DFT results

- ordered Ca2PBr0.5Cl0.5 [I-4, tetragonal]: MACE-MPA-0 (machine-learned potential) shear modulus (VRH average) 8.56 GPa, Hill-averaged Young's modulus 22.89 GPa, elastic stiffness coefficient c11 29.75 GPa, elastic stiffness coefficient c12 19.39 GPa, elastic stiffness coefficient c13 18.99 GPa, elastic stiffness coefficient c33 37.13 GPa
- LaInTeSe [R3m, rhombohedral]: PBEsol+SOC electron band mass 0.69 m₀
- SrYAgSe3 [Cmcm, orthorhombic], (100) in-plane biaxial strain of +1.5%, no out-of-plane cell relaxation: r2SCAN nearest-neighbor distance averaged over all atoms 2.756 Å, shortest Y nearest-neighbour distance 2.917 Å, maximum first-shell bond length around yttrium 2.991 Å
- ZnAl4As4Te [R3m, rhombohedral]: SG4 atomic volume 23.7 Å³ per atom
- RbVOCl4 [C2, monoclinic]: r2SCAN+D3(BJ) (remark: doubtful) hole effective mass (harmonic mean over directions) 4.395 m₀
- TiNbSb [P4/nmm, tetragonal]: r2SCAN E_f -0.37 eV/atom
- Fe5Cu3 [R-3m]: PBEsol (remark: doubtful) spin polarization P close to the Fermi level -35.81 %
- BaSeI [Immm, orthorhombic]: DD-r2SCANH calculated Eg 3.92 eV
- Ge3Bi2Te6 [R3m]: HSE12 calculated Eg 0.00 eV [experimental value: Ge3Bi2Te6 (R-3m): band gap 0.24 eV (0 K)]
- MgMoF6 [Fm-3m, cubic]: r2SCAN+SOC magnetization M 0.25 μB/atom
- ordered W0.5Mo0.5P1.25As0.75 [Cm, monoclinic], under 3 GPa pressure: PBEsol electronic density of states near the Fermi level (within about 0.4 eV) 0.213 states/eV per atom
- CsHgTlCl6 [P312, trigonal], ε_[11-20] = +2%, uniaxial: PBEsol electron band mass 0.85 m₀